Simulation summary

r2SCAN meta-GGA predicts that cubic Tl2O3 (space group Ia-3, #206) has a calculated density of 10.18 g cm⁻³, a cohesive energy of 3.32 eV atom⁻¹ and a DOS at EF of 0.048 per eV per atom. Experimentally, it has a density of 10.11 g/cm³ and a cohesive energy of 3.12 eV per atom (heats of formation). r2SCAN+rVV10 gives tetragonal GeTe2 (space group I-42d, #122) a calculated density of 5.36 g cm⁻³, a formation energy ΔEcp relative to the most competing phases of 25 meV atom⁻¹ and a cohesive energy of 3.04 eV atom⁻¹. r2SCAN meta-GGA gives monoclinic BaS2 (space group C2/c, #15) a calculated density of 3.74 g cm⁻³, a formation energy ΔEcp relative to the most competing phases of -8 meV atom⁻¹ and a cohesive energy of 4.32 eV atom⁻¹. As measured, BaS2 (C2/c) has a density of 3.84 g/cm³ (YbS2 type, single crystal, X-ray density, X-ray diffraction). r2SCAN meta-GGA predicts that rhombohedral Cu2Cd3P10 (space group R3m, #160) has a calculated density of 4.43 g cm⁻³, a formation energy ΔEcp relative to the most competing phases of 1 meV atom⁻¹ and a cohesive energy of 3.18 eV atom⁻¹. r2SCAN meta-GGA predicts that hexagonal Ba3(BO3)P (space group P6_3/mmc, #194) has a calculated density of 4.65 g cm⁻³, a formation energy ΔEcp relative to the most competing phases of -34 meV atom⁻¹ and a cohesive energy of 5.53 eV atom⁻¹. r2SCAN meta-GGA gives orthorhombic Sc6Ni2In (space group Immm, #71) a calculated density of 4.52 g cm⁻³, a formation energy ΔEcp relative to the most competing phases of -1 meV atom⁻¹, a cohesive energy of 4.37 eV atom⁻¹ and a DOS at EF of 0.94 per eV per atom. r2SCAN meta-GGA predicts that Ni6AlSi (space group P4/mmm) has a calculated density of 7.92 g cm⁻³, a formation energy ΔEcp relative to the most competing phases of -1 meV atom⁻¹, a cohesive energy of 4.95 eV atom⁻¹ and a DOS at EF of 0.66 per eV per atom. r2SCAN meta-GGA gives orthorhombic HfTiP (space group Pnma, #62) a calculated density of 8.87 g cm⁻³, a formation energy ΔEcp relative to the most competing phases of -83 meV atom⁻¹, a cohesive energy of 6.02 eV atom⁻¹ and a DOS at EF of 0.72 per eV per atom. r2SCAN+rVV10 gives zinc-blende CdSe (space group F-43m) a calculated density of 5.60 g cm⁻³ and a cohesive energy of 2.74 eV atom⁻¹. In experiments on it, the density is 5.7 g/cm³ (zincblende, 300 K). In experiments on CdSe (P63mc), the cohesive energy is 484 kJ/mol (heats of formation). r2SCAN meta-GGA predicts that β-WB (space group Cmcm, #63) has a calculated density of 15.62 g cm⁻³, a formation energy ΔEcp relative to the most competing phases of 15 meV atom⁻¹, a cohesive energy of 7.44 eV atom⁻¹ and a DOS at EF of 0.38 per eV per atom. Experiment gives it a density of 16 g/cm³ (β). Experiment gives WB (tetragonal, I41/amd) a cohesive energy of 7.73 eV per atom (atomization energy from thermochemical data at 298 K). r2SCANh predicts that ZrPdPb (space group P63/mmc) has a calculated density of 11.22 g cm⁻³ and a formation energy ΔEcp relative to the most competing phases of 189 meV atom⁻¹. r2SCAN meta-GGA predicts that monoclinic CrZr2S4 (space group C2/m, #12) has a calculated density of 4.45 g cm⁻³, a formation energy ΔEcp relative to the most competing phases of 8 meV atom⁻¹, a cohesive energy of 5.39 eV atom⁻¹ and a DOS at EF of 0.28 per eV per atom. r2SCAN meta-GGA gives BaMoTeO5F2 (space group P21/c) a calculated density of 5.20 g cm⁻³, a formation energy ΔEcp relative to the most competing phases of -15 meV atom⁻¹ and a cohesive energy of 5.02 eV atom⁻¹. DFT (PBEsol) predicts that Ti3ZnC2 MAX phase has a calculated density of 5.25 g cm⁻³, a formation energy ΔEcp relative to the most competing phases of 30 meV atom⁻¹ and a DOS at EF of 0.41 per eV per atom. r2SCAN meta-GGA gives ScAg2 (space group I4/mmm) a calculated density of 7.78 g cm⁻³, a formation energy ΔEcp relative to the most competing phases of -55 meV atom⁻¹, a cohesive energy of 3.55 eV atom⁻¹ and a DOS at EF of 0.37 per eV per atom. r2SCAN+rVV10 gives orthorhombic HfBi (space group Cmcm, #63) a calculated density of 13.25 g cm⁻³, a formation energy ΔEcp relative to the most competing phases of -18 meV atom⁻¹, a cohesive energy of 4.90 eV atom⁻¹ and a DOS at EF of 0.47 per eV per atom. r2SCAN meta-GGA gives tetragonal TaCuGa2 (space group P4/mmm, #123) a calculated density of 10.96 g cm⁻³, a formation energy ΔEcp relative to the most competing phases of 40 meV atom⁻¹, a cohesive energy of 4.56 eV atom⁻¹ and a DOS at EF of 0.20 per eV per atom. r2SCAN meta-GGA predicts that 6H-BaFeO3 has a calculated density of 6.42 g cm⁻³, a formation energy ΔEcp relative to the most competing phases of 23 meV atom⁻¹, a cohesive energy of 5.28 eV atom⁻¹ and a DOS at EF of 0.22 per eV per atom. When BaFeO3 (perovskite type) is measured, the density is 6.303 g/cm³ (X-ray cell volume). r2SCAN meta-GGA predicts that hexagonal Ti5CuBi3 (space group P6_3/mcm, #193) has a calculated density of 9.18 g cm⁻³, a formation energy ΔEcp relative to the most competing phases of 16 meV atom⁻¹, a cohesive energy of 4.01 eV atom⁻¹ and a DOS at EF of 0.55 per eV per atom. r2SCAN meta-GGA gives orthorhombic Fe2Rh5Ge (space group Pbam, #55) a calculated density of 10.66 g cm⁻³, a formation energy ΔEcp relative to the most competing phases of -2 meV atom⁻¹, a cohesive energy of 5.35 eV atom⁻¹ and a DOS at EF of 0.41 per eV per atom. r2SCAN meta-GGA predicts that Mg2Pt3Sn2 (space group P-4m2) has a calculated density of 11.14 g cm⁻³, a formation energy ΔEcp relative to the most competing phases of 88 meV atom⁻¹, a cohesive energy of 4.50 eV atom⁻¹ and a DOS at EF of 0.38 per eV per atom. r2SCAN meta-GGA gives half-Heusler ScPdSb (space group F-43m, #216) a calculated density of 7.11 g cm⁻³ and a cohesive energy of 4.70 eV atom⁻¹. BEEF-vdW predicts that tetragonal YPd4Al8 (space group I4/mmm, #139) has a calculated density of 5.66 g cm⁻³, a formation energy ΔEcp relative to the most competing phases of 25 meV atom⁻¹ and a DOS at EF of 0.29 per eV per atom. r2SCAN meta-GGA gives TiNiSb (space group F-43m) a calculated density of 7.32 g cm⁻³, a formation energy ΔEcp relative to the most competing phases of 52 meV atom⁻¹, a cohesive energy of 4.52 eV atom⁻¹ and a DOS at EF of 0.73 per eV per atom.